DFT results

r2SCAN gives Au3Ga2Pd4 in C2/m, monoclinic an electric field gradient V_zz at Ga of 8.25 ×10²¹ V/m², a Ga quadrupolar asymmetry parameter η_Q of 0.35, a Ga NQCC (absolute value) of 34.1 MHz and a highest NQR transition frequency for Ga of 17.4 MHz.

r2SCAN gives Tl2PaTaO6 in Fm-3m an electric field gradient V_zz at Tl of 0.00 ×10²¹ V/m², an electric field gradient V_zz at Pa of 0.00 ×10²¹ V/m², an electric field gradient V_zz at Ta of 0.00 ×10²¹ V/m², an electric field gradient V_zz at O of 0.87 ×10²¹ V/m², an O quadrupolar asymmetry parameter η_Q of 0.00 and an O NQCC (absolute value) of 0.537 MHz.